{"formula": "Ba2 O6 Os1", "sg": "P-3m1, No. 164", "xc": "MACE-MPA-0 (machine-learned potential)", "V/N [Å³/atom]": 15.0}
{"formula": "As1 Ba1 Ca2 P1", "sg": "P4mm, No. 99", "xc": "PET-MAD-S 1.6 (machine-learned potential)", "C44 [GPa]": 15.34, "Poisson's ratio (Hill)": 0.256}
{"formula": "GaBr2I", "sg": "P63/mmc", "xc": "HSE06", "calculated direct band gap [eV]": 2.034}
{"formula": "Be1 Bi2 Cs3 K1", "sg": "R3m, No. 160", "xc": "HSE06", "ρ_calc [g/cc]": 4.044, "⟨d_NN⟩ [Å]": 3.179, "lattice constant a [Å]": 6.503, "c-axis length [Å]": 29.08, "average distance from Cs to its 11 nearest neighbors [Å]": 4.201, "average distance from K to its 11 nearest neighbors [Å]": 4.304}
{"formula": "Pb3 Se2 Sn2 Te3", "sg": "R3m, No. 160", "case": "-0.8% uniaxial strain parallel to [1-100]", "xc": "rSCAN", "calculated direct band gap [eV]": 0.481}
{"formula": "Ga1 In3 N7 Sc3", "sg": "R3m, No. 160", "xc": "GGA-PBEsol", "C13 [GPa]": 98.74, "C33 [GPa]": 394.4, "C44 [GPa]": 110.5, "Poisson's ratio (Hill)": 0.250, "longitudinal sound speed in the polycrystalline material [km/s]": 7.324, "S-wave velocity of the polycrystalline material [km/s]": 4.231}
{"formula": "Cs2TeBr4I2", "sg": "I4/mmm", "xc": "LDA", "V/N [Å³/atom]": 36.2}
{"formula": "Ba1 Ni2 P2", "sg": "I4/mmm, No. 139", "case": "(001) in-plane biaxial strain of +3.6%, no out-of-plane cell relaxation", "xc": "GGA-PBEsol", "⟨d_NN⟩ [Å]": 2.485, "shortest Ni nearest-neighbour distance [Å]": 2.251, "longest Ni–neighbour distance in the first coordination sphere [Å]": 2.251}
{"formula": "Fe1 Mn2 Pb1", "sg": "F-43m, No. 216", "xc": "r2SCAN+rVV10", "remark": "not the ground state", "net magnetization [Bohr magnetons per atom]": 2.53}
{"formula": "Ag8 Co1 Cu1", "sg": "Cmmm, No. 65", "xc": "PBEsol+SOC", "remark": "not the ground state", "near-Fermi-level density of states (DOS, window half-width ≈ 0.2 eV) [states/eV per atom]": 0.550, "highest spin magnetic moment among all atomic sites [μ_B]": 1.577, "largest orbital moment magnitude on any atom [μ_B]": 0.180}
{"formula": "Hg2SiSe2S2", "sg": "P1", "xc": "r²SCAN", "⟨d_NN⟩ for Se [Å]": 2.298}
{"formula": "Ta3Se", "sg": "Pm-3n", "xc": "HSE03", "calculated E_g [eV]": 0.00}
{"formula": "AgSn", "sg": "Pmma", "xc": "SCAN", "remark": "doubtful: it includes the strain energy of another functional's geometry", "formation enthalpy [eV/atom]": 0.19}
{"formula": "ZnO (zinc oxide)", "sg": "R3m, No. 160", "case": "ε = +4.5% along [0001], all other strain components zero", "xc": "r²SCAN", "⟨d_NN⟩ [Å]": 2.002, "shortest Zn nearest-neighbour distance [Å]": 2.001, "longest Zn–neighbour distance in the first coordination sphere [Å]": 2.022}
{"formula": "Cu1 Ru2 W1", "sg": "Ama2, No. 40", "xc": "MACE-MPA-0 (machine-learned potential)", "V/N [Å³/atom]": 13.9}
{"formula": "SrPt2Cu3", "sg": "P6/mmm", "case": "on the lattice of SrPt2Au3", "xc": "BEEF-vdW", "remark": "without LO-TO splitting", "highest Γ-point phonon frequency [cm^-1]": 131}